Computed values

O7Sb2Sc2Sr in R32 by MACE-MPA-0 (machine-learned potential) -> lowest optical-branch frequency at the BZ center (negative for an imaginary mode) 37.47 cm⁻¹
intermetallic VPd2Ag in P4/mmm by PET-OMat-S (machine-learned potential) -> lowest optical-branch frequency at the BZ center (negative for an imaginary mode) 90.87 cm⁻¹
Be5CdS4Te2 in P3m1 by HSE06 -> mean atomic volume 18.7 Å3/atom
γ-CMo in P-6m2, biaxial ε∥ = -2%, (0001) plane by PET-OMAD-S (machine-learned potential) -> total energy per atom referenced to zero strain 16.83 meV per atom, half-trace of the in-plane stress tensor (compression negative) -13.72 GPa
Hg4SSeTe2 in R-3m, at 1.5 GPa by r²SCAN -> mean atomic volume 24.7 Å3/atom
intermetallic WRu2Ag in Ama2 by r²SCAN -> electronic density of states near the Fermi level (within about 0.2 eV) 0.772 states/eV per atom
rubidium lithium iridium bromide (Rb2LiIrBr6) in P-3m1, fixed Cs2LiIrBr6 cell by PBEsol -> lowest optical-branch frequency at the BZ center (negative for an imaginary mode) 12.83 cm⁻¹, average ε∞ 3.480, mean long-wavelength refractive index 1.865, linear birefringence (e-ray index minus o-ray index) -0.006
manganese phosphide (MnP2) in P6/mmm by PBEsol (remark: not the ground state) -> theoretical bandgap 0.00 eV
N4Nb4OS3 in P1 by r2SCAN+D3(BJ)-ATM (remark: doubtful: the cell and its end members may not have kept one structure) -> ΔH_mix relative to NbNO (P21/c) and NbNS (P21/c) 71.49 meV per atom
anti-CdI2-type OTi2 by HSE12s -> electronic density of states near the Fermi level (within about 0.2 eV) 0.253 states/eV per atom, mean Fermi velocity ⟨vF⟩ 5.320 10⁵ m/s
ScAgSSe in R-3m by MACE-MPA-0 (machine-learned potential) -> lowest optical-branch frequency at the BZ center (negative for an imaginary mode) 58.19 cm⁻¹
gallium aluminum arsenide (GaAl2As3) in I-4m2, -1% uniaxial strain parallel to [001] by PBEsol+SOC -> theoretical bandgap 1.12 eV
K3RbCl4F4 in Amm2 by MS0 -> enthalpy of formation -1.89 eV/atom
BiInO3 in Pna21, -1.2% biaxial strain in the (001) plane by r²SCAN (remark: without LO-TO splitting) -> ω_max(Γ) 610 cm⁻¹
In2GaTeSe2 in P3m1 by r2SCAN+SOC (remark: doubtful: the gap is so narrow that the bands may be inverted) -> direction-averaged hole mass mh (harmonic mean) 0.259 m₀
TaNb3Se8 in R-3m by r2SCAN+rVV10 -> electronic density of states near the Fermi level (within about 0.4 eV) 0.519 states/eV per atom
Ir5Cd in P4/mmm, on the lattice of Pt5Cd by r²SCAN -> electronic density of states near the Fermi level (within about 0.2 eV) 0.969 states/eV per atom
Li3Ti3Ir3Sn2Si in Imm2 by PET-OMat-S (machine-learned potential) -> enthalpy of formation -0.73 eV/atom
TiMnAlGa in I4/mmm by PBEsol+SOC -> magnetization M 0.60 μB/atom
intermetallic LaLuNi6Cu4 in P6/mmm by MACE-MPA-0 (machine-learned potential) -> enthalpy of formation -0.27 eV/atom
B2CaO6Si in R-3 by MACE-MPA-0 (machine-learned potential) (remark: without LO-TO splitting) -> ω_max(Γ) 1206 cm⁻¹
indium gallium aluminum phosphide (In3GaAlP5) in Cm, at 2 gigapascals by HSE06 -> theoretical bandgap 2.12 eV
Ga4TeSeS2 in R3m by r2SCAN+D3(BJ) -> lowest optical-branch frequency at the BZ center (negative for an imaginary mode) 18.66 cm⁻¹
Bi2Sb2STe5 in R3m by rVV10 (remark: doubtful: the gap is so narrow that the bands may be inverted) -> electron effective mass m* 0.13 m₀
zirconium titanium ruthenium nitride (ZrTiRu2N4) in Pmmm by HSE06 (remark: doubtful: it includes the strain energy of another functional's geometry) -> enthalpy of formation -0.66 eV/atom
MgZnSiO4 in Cmc21 by HSE06 -> ω_max(Γ) of the simulation cell 866.5 cm⁻¹
strontium aluminum sulfide (SrAl2S4) in Cccm by r²SCAN -> lowest optical-branch frequency at the BZ center (negative for an imaginary mode) 59.74 cm⁻¹, directionally averaged lattice thermal conductivity κL at 300 K 4.439 W/(m·K), Tr(κL)/3 at 300 K with zero isotopic mass variance 4.474 W/(m·K)
tantalum niobium selenide (TaNb3Se2) in P4mm by HSE12s+SOC -> theoretical bandgap 0.00 eV
GePd2SiTi2 in R3m by HSE06 -> theoretical bandgap 1.04 eV
B2CdGeO6 in R-3 by r²SCAN -> G_VRH 76.99 GPa, Hill-averaged Young's modulus 200.2 GPa, elastic constant C11 375.2 GPa, elastic constant C12 130.7 GPa, elastic constant C13 102.1 GPa
Cd2Hg2ZnS5 in R3m, +0.75% biaxial strain in the (0001) plane by DD-RSH-CAM -> theoretical minimum direct energy gap 1.448 eV
CsHg2Li2RbTe4 in Cmm2 by PET-MAD-S 1.6 (machine-learned potential) -> enthalpy of formation -0.89 eV/atom